Calculated properties

compound; case; method; remark; result
aqueous [Au(C2H9N2)(OH)]⁺; "linear, singlet, ligand bound by 1 amine N, protonated at amine N; ligand, in any protonation state: ethylenediamine"; ωB97M-V/SMD//B3LYP-D4 with no outer waters; -; "Wiberg bond order from Au to the ligand's amine N 0.38; Wiberg bond order from Au to hydroxide 0.44"
[Au(C2H8NO)(OH)(H2O)2]³⁺(aq); "square planar, singlet, ligand bound by 1 amine N, protonated at alcohol O ×2; ligand, in any protonation state: ethanolamine"; ωB97M-V/SMD//B3LYP-D4 with no outer waters; a structure keeps a stray imaginary mode; "Wiberg bond order from Au to the ligand's amine N 0.54; Wiberg bond order from Au to hydroxide 0.52; lowest Wiberg bond order from Au to water 0.30; highest Wiberg bond order from Au to water 0.32"